DFT results

Within ωB97M-V/C-PCM//B3LYP-D4, the aqueous oxidation of the Si-H bond of Si(OH)F2-H by HO2⁻ (3 further explicit waters, etchant at 1 mol/L, multistep oxidation) (remark: this method missed its lab check; the vibrations don't confirm a saddle) is found to have a G_rel of the 1st TS (forming Si–O bond, 25 °C, zero at separated reactants) of 26.2 kJ mol⁻¹.
Within r2SCAN+rVV10, a gain peak (mostly the O-H stretch of weakly hydrogen-bonded OH bonded to two Al) in the infrared difference spectrum (after less before, reacting groups only, field normal to the surface, 20 cm-1 line width) of the step O-H* + SiMe3Cl → O-SiMe3* + HCl on hydroxylated α-Al2O3(0001) with a bridging OH density of 15.3 nm⁻² (1.4 nm² cell) (remark: not checked against measurements; the product may have lower forms) is found to have an infrared intensity per cell of a single line as high as the gain peak of 160 km/mol.
Within rev-vdW-DF2, Si(nPr)Cl3 adsorbed on bare θ-TaN(0001), ending in Ta (coverage 1.12 per nm², intact) (remark: the same calculation in r2SCAN+rVV10 missed its lab check; the surface is metastable, as it has a lower form; at best metastable, as a reacted form is lower in r2SCAN+rVV10) is found to have an adsorption energy (negative if bound) of -0.81 eV.
Within r²SCAN, a Zn atom (bonded to 4 O; to 5 O without the defect; 2.34 Å from the defect) at an O vacancy holding two H (charge +2; as one H on metal and a hydroxyl; the missing O was bonded to 3 In; nearest metals In at 1.8 Å, In at 2.5 Å, In at 2.7 Å, Zn at 3.3 Å and In at 3.5 Å) in amorphous In-Ga-Zn oxide (In:Ga:Zn = 3:1:1) (remark: not checked against measurements; a learned potential made the glass; without the cell's charged background, about 0.2 eV higher per unit of positive charge; with the core hole its sign may differ) is found to have an initial-state Zn 1s binding energy relative to the average for zinc in the defect-free film of 0.52 eV and an initial-state zinc 1s core-electron binding energy minus that of the same atom without the defect of 0.37 eV.
I/PtSi(011), Si-terminated, axes b < a < c (1.58 nm² cell) was studied in rev-vdW-DF2 (remark: at best metastable in rev-vdW-DF2; lies above a mixture of thinner and denser layers in rev-vdW-DF2), where its electron work function at a surface coverage of 8.2 nm⁻² equals 4.89 eV and its mean Bader charge per adsorbate at 8.2 per nm² equals -0.25 e.
Within r2SCAN+rVV10, antipolar o-ZrO2 (Pbca) doped with 12.5 cat.% La and with F on 6.25% of the anion sites (stress-free, one quasi-random Zr28La4O60F4 cell) is found to have an average volume per cation of 35.37 Å3.
Within scalar-relativistic MP2, an isolated pair of neutral Pd and Re atoms (lowest electronic state found, spin-unrestricted) (remark: unlike r2SCAN's) is found to have a net unpaired electron count at an internuclear distance of 0.4 Å of 3, a net unpaired electron count at an internuclear distance of 1.1 Å of 3 and a net unpaired electron count at an internuclear distance of 1.6 Å of 1.
Na on Ca's site in CaF2 (space group Fm-3m) (in its lowest form at each charge) was studied in r²SCAN (remark: not checked against measurements), where its charge-state +1 relaxation volume, Fermi level pinned to the valence band edge equals 4.5 Å3 and its relaxation volume in charge state +1 with the Fermi level at the conduction band minimum equals 15.3 Å3.
A vacancy of N in wurtzite GaN (space group P63mc) (charge 0, spin 1/2, about Cs symmetry, nucleus: Ga with 4 N at 1.94 to 1.96 Å, 6.05 Å from the atom with the most spin, mean of 2 alike) was studied in HSE06 (remark: the isotropic part lacks core polarization), where its ⁶⁹Ga principal hyperfine coupling constant (smallest in magnitude) equals 25.8 MHz, its middle principal value of A(⁶⁹Ga) by magnitude equals 26.0 MHz and its largest-magnitude principal value of the ⁶⁹Ga hyperfine tensor equals 32.5 MHz.
Within HSE06 on r2SCAN+rVV10 geometries, a free-standing (001) film of 3 cation layers cut from monoclinic (P21/c) ZrO2 (bare) (remark: not checked against measurements; it may have no barrier to the lower form; only metastable; the k-mesh can miss a band edge) is found to have an ionization potential (IP) at the face with the higher vacuum level of 8.02 eV, a depth of the valence band maximum below the lower of the two surface vacuum levels of 7.80 eV, a depth of the conduction band minimum below the higher of the two surface vacuum levels of 3.02 eV, an electron affinity relative to the lower of the film's two vacuum levels of 2.80 eV and a calculated band-gap energy (counting any surface states) of 5.00 eV.
Within r2SCAN+rVV10, Ce-doped tetragonal HfO2 (P42/nmc) with 6.25% of the cation sites substituted (clamped to the polar phase's (001) plane at 0% biaxial strain, in its own lowest orientation, one quasi-random Hf30Ce2O64 cell) (remark: not checked against measurements) is found to have a mean electronic dielectric constant of 4.90.
One triplet O2 molecule in vitreous SiO2 was studied in PBE0-D3(BJ) on r2SCAN+rVV10 geometries (remark: not checked against measurements; a learned potential made the glass; the search can miss sites where the gas takes an electron or reacts), where its overall permeation barrier along the optimal minimum-energy path (MEP) through the glass, referenced to the isolated gas species (5-cell median) equals 0.66 eV and its migration barrier from the lowest-energy site to the highest saddle point on the most favorable path through the glass, median across 5 simulation cells equals 0.89 eV.
Within harmonic transition-state theory on rev-vdW-DF2, CH3CNHCH2* dissociation to CH3CNCH2* + H* on Ni-terminated δ-Ni2Si(100) (cell axes ordered b < a < c) (remark: this method missed its lab check on barriers) is found to have a log10(kf/s⁻¹) at 200 °C of 0.9, a log10(kf/s⁻¹) at 300 °C of 3.0, a log10(kf/s⁻¹) at 400 °C of 4.5 and a common logarithm of the rate constant of the back reaction in s⁻¹ per site, at 300 °C and unit coverages of 3.4.
acetylacetone (enol) adsorbed on a free monolayer of WSe2 (coverage 0.66 per nm², intact) was studied in r2SCAN+rVV10, where its net charge of the adsorbed species by Bader partitioning equals -0.02 e and its E_vac(after adsorption) − E_vac(before adsorption) equals -0.21 eV.
Within ωB97M-V/SMD//B3LYP-D4, the third transition state in the aqueous cleavage of the Si-O bond of Si(OSiH3)2(NH2)-OSiH3 (a cluster model of silicon oxynitride) by HF2⁻ (3 further explicit waters, etchant at 1 mol/L, associative path; at this point: Si-O breaks) is found to have a Si-O Wiberg bond order (bond to the leaving group) of 0.07, a central Si atomic charge (IAO) of 1.93 e and an IAO atomic charge on the departing O atom of -1.04 e.
an isolated pair of neutral F and Ta atoms (lowest electronic state found, relative to the separate atoms) was studied in scalar-relativistic CCSD(T) (remark: not checked against measurements; lacks spin-orbit coupling, which matters here), where its potential energy of interaction with the atoms 0.8 Å apart equals 161.4 eV, its potential energy of interaction with the atoms 0.9 Å apart equals 93.41 eV, its potential energy of interaction with the atoms 1 Å apart equals 53.96 eV, its potential energy of interaction with the atoms 1.1 Å apart equals 30.13 eV, its potential energy of interaction with the atoms 1.2 Å apart equals 15.21 eV and its potential energy of interaction with the atoms 1.3 Å apart equals 5.854 eV.